First-principles data

breaking of the Si–O bond by aqueous HF in a Si(NHSiH3)2(OH)-OSiH3 cluster representing silicon oxynitride, plus 3 explicit H2O, etchant conc. 1 M, proceeding associatively | ωB97M-V/C-PCM//B3LYP-D4 (remark: this method missed its lab check; in ωB97M-V/SMD it lies below a neighboring minimum, so is no barrier from that side) | G(TS2) − G(separated reactants) for H transfer at 25 °C 48.7 kJ mol⁻¹
amorphous Al2O3 sandwiched between TiN(001) electrodes with 5.2 additional O atoms/nm², N atom (bonded to 1 N at 1.35 Å and 3 Ti at 1.94 to 2.20 Å; bonded to the added N; in the electrode's outer plane) at interstitial N (1.0 Å outside the electrode's outer plane) in a stack | r²SCAN (remark: one small model of the interface; the stack has a lower, rebuilt form; includes a wider rearrangement of the stack; atoms move off their sites) | ground-state atoms-in-molecules (AIM) charge on N -1.03 e
amorphous 4:1:1 indium-gallium-zinc oxide, O atom (bonded to 1 In and 2 Zn; 1.57 Å from the defect) at interstitial H (charge +1; as a hydroxyl; nearest metals Zn at 2.2 Å, Zn at 2.3 Å, In at 2.7 Å, In at 2.7 Å and In at 2.8 Å) | r²SCAN (remark: not checked against measurements; a learned potential made the glass; includes a lasting rearrangement of the glass; without the cell's charged background, about 0.2 eV higher per unit of positive charge; with the core hole its sign may differ) | O 1s binding energy shift in the initial-state approximation, relative to the O mean in the pristine film -0.33 eV | initial-state chemical shift of the O 1s XPS binding energy from the same atom's defect-free value -0.01 eV
the gas-phase dissociative electron attachment e⁻ + Al(iPr)Cl → AlCl⁻ + iPr | CCSD(T)//ωB97X-D3(BJ) (remark: not checked against measurements) | 0 K thermochemical threshold energy 0.90 eV
clean TiN (100) facet, reaction Ru(EtCp)2 → Ru(EtCp)* + EtCp* (Ru(EtCp)2 = bis(ethylcyclopentadienyl)ruthenium), surface cell area 1.16 nm² | rev-vdW-DF2//r2SCAN+rVV10 (remark: not checked against measurements) | ΔE_r for forming the adsorbed products from the non-interacting reactants -1.57 eV
alpha-quartz germanium dioxide, oxygen vacancy (V_O), charge 0, atom: Ge with 3 O at 1.77 to 1.78 Å and 1 Ge at 2.51 Å, 1.5 Å from the defect | HSE06 ΔSCF on r2SCAN geometries (remark: such values missed their lab check) | Ge 2p XPS chemical shift relative to the defect-free host -0.30 eV
(100)-(2×1) Si0.5Ge0.5 with one Cl on each dimer atom, etch step Cl2(g) → Cl (held as an anion, near the surface but with no covalent bond to it) + Cl (on the site's own Si and its neighbour Ge), with the surface's Si-Ge parted (the first reaction of Cl2 near the Si-Ge back bond of (*Ge)(*GeCl)(*Si)SiCl), 1.22 nm² supercell | HSE06-D3(BJ)//r2SCAN+rVV10 (remark: not checked against measurements; one random arrangement of the alloy) | reactant adsorption energy before reaction (negative means binding) -0.21 eV | energy change from the separated reactants to the product -0.04 eV
CaF2 (Fm-3m), vacancy of F, charge +1, atom: F with 4 Ca at 2.30 to 2.50 Å, 2.5 Å from the defect | HSE06 ΔSCF on r2SCAN geometries (remark: such values missed their lab check, which had only other elements) | F 1s XPS chemical shift relative to the defect-free host 0.69 eV
rutile TiO2 with 1 Ti replaced by Ba and 1 oxygen vacancy in a supercell of 12 formula units, lowest-energy configuration found, relaxed to zero stress, space group P1, parent rutile axes with a ≤ b | LDA (remark: the same calculation in r2SCAN+rVV10 missed its lab check; the rutile cell is probably only metastable; the rutile cell is partly reconstructed; the rutile cell can't hold a distortion that may lower it; the cell is polar, so this may be a frozen ferroelectric's response; undoped rutile TiO2 comes out much too soft) | frequency of the a-polarised soft phonon 168 1/cm | soft TO mode frequency for E ∥ b 168 1/cm | soft-mode frequency ω_s in the c direction 96 1/cm | soft-mode fraction of the ionic dielectric constant along a 0.21 | fraction of the b-axis ionic permittivity due to the soft mode 0.12 | fraction of the c-axis ionic permittivity due to the soft mode 0.15
bare Cu(111), reaction 2 CH3SO3* → C2H6SO3* + SO3* at a full inhibitor layer of methanesulfonic acid (bound by MeSO3H → CH3SO3* + ½ H2; 5.4 per nm²), 1.48 nm² cell | transition-state theory on r2SCAN+rVV10 (remark: this method missed its lab check on layers' densities and losses; faster ways of decomposing weren't searched; other bonds change too; the product can fall back, so it assumes a further step that takes 1 s; the products may lie far above their lowest places; with estimated vibrations) | log10 of net reaction events per site per second at 150 °C, disregarding competing reactions -14.9 | log10 of net reaction events per site per second at 250 °C, disregarding competing reactions -12.0 | log10 of net reaction events per site per second at 350 °C, disregarding competing reactions -10.1 | log10 of net reaction events per site per second at 450 °C, disregarding competing reactions -8.7
aqueous complexation reaction [Ga(H2O)6]3+ + C2H3N3 = [Ga(C2H3N3)(H2O)5]3+ + H2O, ligand, in any protonation state: 1,2,4-triazole | ωB97M-V/SMD//B3LYP-D4 with no outer waters (remark: this method missed its lab check; the method's mean absolute error on like measurements is 8.1 log units) | common logarithm of the equilibrium binding constant at 25 °C 2.3 | standard free energy of reaction (ΔG°_r, 25 °C) -13.2 kJ mol⁻¹
N_Mo defect at a depth of 2.3 Å in Mo/Si-terminated tetragonal MoSi2(110), off-site relaxation of N | r2SCAN+rVV10 on rescaled rev-vdW-DF2 geometries (remark: the same calculation in rev-vdW-DF2 missed its lab check on pure metals; metastable, as the impurity lies over 1 eV lower away from the site) | substitution energy E_sub with NH3 gas minus 3/2 H2 as the N reservoir and solid Mo as the Mo reservoir 5.38 eV | segregation energy relative to the equivalent site 4.6 Å below the surface (negative if this site is favored) -0.07 eV
nickel monosilicide (Pnma, No. 62), Si_Ni–V_Ni defect complex | r2SCAN + transition-state theory with r2SCAN vibrations (remark: this method missed its lab check on diffusion in compounds; a lower path may exist) | lg D of the migrating defect in the [100] direction (a axis), D in cm² s⁻¹, 300 °C -21.4
isolated neutral Sc–Cu atom pair, lowest-lying state found, classical elastic scattering, repulsive part of the interaction, Cu initially at rest, vs. Sc lab kinetic energy | scalar-relativistic r2SCAN (remark: not checked against measurements) | cross-section for nuclear stopping at an energy of 171 eV 263 eV Å² | cross-section for nuclear stopping at an energy of 512 eV 475 eV Å² | cross-section for nuclear stopping at an energy of 1707 eV 844 eV Å² | cross-section for nuclear stopping at an energy of 5122 eV 1290 eV Å²
bare (0001) face of ruthenium, reaction [CH3S]* + Ru(EtCp)2 → EtCp* + [CH3S]Ru(EtCp) (Ru(EtCp)2 = bis(ethylcyclopentadienyl)ruthenium) at a full inhibitor layer of methanethiol (bound by MeSH → CH3S* + ½ H2; 6.3 per nm²), A = 1.57 nm², P = 10 Pa | transition-state theory on r2SCAN+rVV10 (remark: not checked against measurements; from a constrained structure, not a true saddle; with estimated vibrations) | log10 of net reaction events per site per second at 150 °C, disregarding competing reactions -46.4 | log10 of net reaction events per site per second at 250 °C, disregarding competing reactions -37.8 | log10 of net reaction events per site per second at 350 °C, disregarding competing reactions -32.0
zircon-type hafnium silicate, diffusion of the F_O-V_O complex, path: the lowest for long-range travel, charge +1 | HSE06 (remark: not checked against measurements) | barrier height for migration 4.31 eV
gas-phase ligand exchange CoCp(CO)2 + AlH3 → CoH(CO)2 + AlH2Cp | PBE0-D3(BJ) on a saddle from the learned potential OrbMol-v2 (remark: not checked against measurements; DFT didn't confirm this saddle) | transition-state energy without ZPE or thermal corrections vs. the free reactants (singlet route, step 1 of 2) 12.2 kJ mol⁻¹
a-InGaO (In:Ga = 3:1), In atom (neighbours O at 2.10, 2.13, 2.16, 2.26, 2.27 and 2.29 Å; nearest metal In at 3.13 Å; 4.31 Å from the defect) at an O vacancy (charge +1; the missing O was bonded to 1 In and 2 Ga; nearest metals Ga at 1.7 Å, In at 2.1 Å, Ga at 2.1 Å, Ga at 3.2 Å and In at 3.2 Å) | HSE06 on r2SCAN geometries (remark: not checked against measurements; a learned potential made the glass; this method's Ga and In couplings were 30 to 70% too small in two measured radicals; the isotropic part lacks core polarization; this form is never the stable one in HSE06) | ¹¹⁵In isotropic hyperfine coupling constant 87.0 MHz | ¹¹⁵In hyperfine coupling tensor principal component (smallest in magnitude) 83.0 MHz | principal ¹¹⁵In hyperfine coupling constant of intermediate magnitude 84.0 MHz | principal ¹¹⁵In hyperfine coupling constant of greatest magnitude 95.0 MHz
a-Si3N4 surface bearing 4.3 NH2 groups and 4.3 NH groups per nm², reaction N-H* + Hf(NEtMe)4 → N-Hf(NEtMe)3* + HNEtMe (Hf(NEtMe)4 = tetrakis(ethylmethylamido)hafnium), surface cell area 2.33 nm² | r2SCAN+rVV10 (remark: one patch of a glass that a learned potential made; the slab has a lower form) | d_TS(H–N) of the bond formed in the reaction 1.33 Å | d_TS(Hf–N) of the bond formed in the reaction 2.39 Å | N–H separation at the saddle point for the bond that breaks 1.29 Å | Hf–N separation at the saddle point for the bond that breaks 2.23 Å | lower bound on the imaginary frequency of the transition state 1145 1/cm | ZPE correction to the transition-state energy, relative to the separated reactants -0.01 eV
gaseous IrClBr3, name: tribromochloroiridium | binary-encounter-Bethe (BEB) theory on Hartree-Fock orbitals with an ωB97M-V threshold (remark: not checked against measurements; its ionization threshold is unsure; Hartree-Fock's electronic state may differ from DFT's; a ground state's spin is unsure) | total electron ionization cross section at 70 eV 18.7 Å² | total electron ionization cross section at 100 eV 17.9 Å² | total electron ionization cross section at 200 eV 13.9 Å² | total electron ionization cross section at 500 eV 8.03 Å² | total electron ionization cross section at 1000 eV 4.83 Å²
(110)-oriented Mo with a (2×1) superstructure of O in threefold hollows (one O per two surface Mo atoms), reaction aniline → C6H6N* + H* (by C-H scission, with the H going to the surface's O), A = 1.12 nm², P = 10 Pa | transition-state theory on rev-vdW-DF2//r2SCAN+rVV10 (remark: this method missed its lab check on sticking probabilities; with estimated vibrations) | decadic logarithm of the rate coefficient in s⁻¹ for reaction out of the adsorbed state at 250 °C 3.5
amorphous SiO2 surface with an OH density of 4.1 nm⁻², reaction O-H* + O-AlCl2* → (O)2AlCl* + HCl (later ligand exchange; following O-H* + AlCl3 → O-AlCl2* + HCl; the grafted Al is bonded to one O and one OH of the surface), 1.45 nm² supercell | r2SCAN+rVV10 (remark: this method missed its lab check on barriers; one patch of a glass that a learned potential made) | E_act 1.35 eV
one Ti adatom on unsupported pentagonal single-layer PdS2 | HSE06 | equilibrium charge state at midgap 0.00 e | maximum stable charge state 0.00 e | most negative thermodynamically stable charge -1 e
fragmentation of surface-bound HF into adsorbed F and H atoms on the Ni-terminated (100) facet of δ-Ni2Si (Miller indices for b < a < c) | harmonic transition-state theory on optB88-vdW//rev-vdW-DF2 (remark: the same calculation in rev-vdW-DF2 missed its lab check on barriers) | 200 °C forward rate constant, log10(k/s⁻¹) 7.8 | 300 °C forward rate constant, log10(k/s⁻¹) 8.5 | 400 °C forward rate constant, log10(k/s⁻¹) 9.0 | log₁₀(k_−1/s⁻¹), reverse step, per site with θ = 1 for each reacting adsorbate, T = 300 °C 1.4 | base-10 logarithm of the reactive sticking coefficient at 300 °C -3.3
a-InGaO (In:Ga = 1:2), O atom (bonded to 1 In and 2 Ga; 2.89 Å from the defect) at an O vacancy (charge 0; the missing O was bonded to 4 Ga; nearest metals Ga at 1.8 Å, Ga at 2.1 Å, Ga at 2.3 Å, Ga at 2.3 Å and Ga at 3.2 Å) | LAK on r2SCAN geometries (remark: such values missed their lab check; a learned potential made the glass) | electric quadrupole coupling constant C_Q of the O-17 nucleus 5.68 MHz
gas-phase reaction SnCl3(NEtMe) → SnHCl3 + MeN=CHMe | PBE0-D3(BJ) | imaginary frequency of the transition state (absolute value) 943 1/cm | internuclear distance of the partially broken C-H bond in the activated complex 1.719 Å | internuclear distance of the partially broken Sn-N bond in the activated complex 2.126 Å | R_TS(Sn-H) for bond formation 1.923 Å
gas-phase reaction Si3H8 + NH3 → SiH(SiH3)2(NH2) + H2 | r2SCAN-D4//PBE0-D3(BJ) (remark: not checked against measurements; the barrier from the reactants' complex may be much higher) | ΔH‡ (298 K), one step, relative to separated reactants 139.5 kJ mol⁻¹
gaseous ZnHF⁺, doublet, cation of: fluorohydridozinc | ωB97X-D3(BJ) | q_Hirshfeld(Zn) 1.00 e | q_Hirshfeld(H) 0.26 e | q_Hirshfeld(F) -0.26 e | net Hirshfeld spin population at the Zn site 0.26 | net Hirshfeld spin population at the H site 0.70 | net Hirshfeld spin population at the F site 0.04
the gas-phase abstraction Ta(CH3)3Cl2 + H → Ta(CH3)3Cl + HCl | ωB97M-V//ωB97X-D3(BJ) (remark: this method missed its lab check on transition metals' reaction enthalpies; strong spin-orbit coupling is left out) | ΔH_r(T = 298 K) -13.5 kJ mol⁻¹ | Gibbs free energy of reaction at 100 °C and 1 bar -39.8 kJ mol⁻¹ | Gibbs free energy of reaction at 200 °C and 1 bar -47.3 kJ mol⁻¹ | Gibbs free energy of reaction at 300 °C and 1 bar -54.7 kJ mol⁻¹ | Gibbs free energy of reaction at 400 °C and 1 bar -62.0 kJ mol⁻¹
gaseous WCl2Br2⁺, doublet, cation of: dibromodichlorotungsten | ωB97X-D3(BJ) | ZPE 0.129 eV | min. harmonic vib. freq. 62 1/cm | highest harmonic vibrational frequency 488 1/cm
Cu2O(100) with 5.6 bridging OH per 100 Å² (model for the native oxide on copper), reaction EtOH → OEt* + H* (by O-H scission; EtOH = ethanol), surface cell area 1.43 nm² | rev-vdW-DF2//r2SCAN+rVV10 (remark: not checked against measurements) | reaction energy to the adsorbed products relative to the separated reactants (annealed surface) -0.68 eV
P21/c-phase Hf0.75Zr0.25O2 with an uncompensated oxygen-vacancy concentration of 4.69% of oxygen sites, cell and ions relaxed to zero stress, single Hf24Zr8O61 SQS cell | HSE06 on r2SCAN+rVV10 geometries (remark: not checked against measurements) | calculated VBM–CBM gap (counting any defect levels) 1.65 eV